{"formula": "1T-VCl2", "sg": "P-3m1", "xc": "r²SCAN+rVV10", "volume [Å³/atom]": 21.1}